Computed values

SiC [F-43m], in compression along [110], other stresses relaxed / r2SCAN / distance between the Si-C neighbours that the load stretches most (at 0% compressive strain): 1.886 Å / distance between the Si-C neighbours that the load stretches most (at 0.8% compressive strain): 1.885 Å / distance between the Si-C neighbours that the load stretches most (at 2% compressive strain): 1.884 Å / distance between the Si-C neighbours that the load stretches most (at 4% compressive strain): 1.881 Å / distance between the Si-C neighbours that the load stretches most (at 6% compressive strain): 1.878 Å / distance between the Si-C neighbours that the load stretches most (at 8% compressive strain): 1.874 Å